DFT results

When a surface Co atom (bonded to 9 Co, and to C and W of the adsorbate; level with the adsorbate-free surface's top heavy atom; one of 2 alike) beside reacted W(CO)6 (split into C5O5W (on Co) and CO (on Co)) on clean Co(0001) surface (coverage 1.19 per nm²) is calculated with RPBE ΔSCF on r²SCAN+rVV10 geometries (remark: its lab check passed, but had no case like this; other products may be lower; about the mean of a spin-split line), the E$_B$(Co 2p3/2) − E$_B$(substrate Co 2p3/2) is 0.02 eV.